Computed values

formula  space group  case  method  remark  calculated band gap E_g [eV]  measured
Hf4GePN2  P-6m2  (11-20) surface, 8.2 Å film  HSE06  -  0.00  -
(0001) Rh3Ru4 surface  P6_3/m  d_slab = 8.5 Å  HSE12  -  0.00  -
rock-salt CaO  Fm-3m  -  PBEsol  -  3.54  band gap 6.9 eV (direct, from optical data)
Ir2RhPt12  I4/m  -  LDA  -  0.00  -
uranyl dichloride  R-3m  -  HSE06+D3(BJ)  -  4.09  -
(0 1 0) Al2FeLiO6 surface  C2/m  d_slab = 4.2 Å  GW (G₀W₀@r²SCAN)  not the ground state  3.59  -
CuPd3  P6_3/mmc  -  HSE06  -  0.00  -
(1 0 0) Ag8Pd surface  I4/mmm  d_slab = 8.6 Å  LDA  -  0.00  -
(0 1 0) CoRhSe4Ti surface  Cm  d_slab = 7.0 Å  HSE06  -  0.87  -
(1 0 0) AlAsGa4P4 surface  I-4m2  d_slab = 5.8 Å  HSE06  -  0.93  -
(1 1 0) B2CS surface  I-42d  d_slab = 7.3 Å  r2SCAN  -  0.94  -
Fe5Sn  C2/m  (100) surface, 14.3 Å film  HSE12s  -  0.00  -
NbPSc  Pnma  -  vdW-DF3-opt1  -  0.00  -
(0 1 0) I2PdSe surface  P-1  d_slab = 6.3 Å  MGGAC  -  0.00  -
(0 1 0) lithium zinc orthogermanate surface  Pmn2_1  d_slab = 11.0 Å  HSE06  -  5.08  -
BiI3Zn3  Pm  -  GW (G₀W₀@HSE06)  -  1.59  -